Calculated properties

Formula; Space group; System; Method; Remark; Result
orthorhombic Cs₂GeAs₂; Ibam, orthorhombic; neutral vacant germanium site (Vac_Ge), 30-atom simulation cell; r2SCAN+rVV10; -; "M_tot per cell 3.999 Bohr magnetons; largest atomic spin magnetic moment 0.422 Bohr magnetons"
tetragonal AgCd₂InS₄; I4̄2m, tetragonal; lead replacing indium (Pb_In), substituted fraction x = 1/5; LDA; doubtful: the moment doesn't fit the electron count, so bands are partly filled on this k-mesh; "M_tot per cell 0.750 Bohr magnetons; largest atomic spin magnetic moment 0.139 Bohr magnetons"
rhombohedral RbTlBr₃; R3̄, rhombohedral; barium replacing rubidium (Ba_Rb), substituted fraction x = 1/6; WC; doubtful; "M_tot per cell 0.394 Bohr magnetons; largest atomic spin magnetic moment 0.065 Bohr magnetons"
cubic CoPt₃; Pm3̄m, cubic; chromium replacing cobalt (Cr_Co), substituted fraction x = 1/8; HSE06; doubtful; M_tot per cell 25.87 Bohr magnetons
Hf2ZrTiSe8; C2/m; V substituting for Hf, 1 in 8; r2SCAN+rVV10; doubtful: the moment doesn't fit the electron count, so bands are partly filled on this k-mesh; "M_tot per cell 1.75 Bohr magnetons; largest atomic spin magnetic moment 1.718 Bohr magnetons"
A-lanthanum(III) oxide; -; titanium replacing lanthanum (Ti_La), substituted fraction x = 1/18; PBEsol+U; -; M_tot per cell 1 Bohr magnetons
triclinic Rb₆Ag₃Cr₃Se₂Cl₁₆; P1, triclinic; two solute atoms far from each other; r2SCAN+rVV10; doubtful; "M_tot per cell 7 Bohr magnetons; largest atomic spin magnetic moment 2.849 Bohr magnetons; pair interaction energy E_int (negative values indicate attraction) -0.067 eV"
cubic zirconium vanadate; Pa3̄, cubic; bismuth replacing zirconium (Bi_Zr), substituted fraction x = 1/4; TASK; -; "M_tot per cell 1 Bohr magnetons; largest atomic spin magnetic moment 0.215 Bohr magnetons"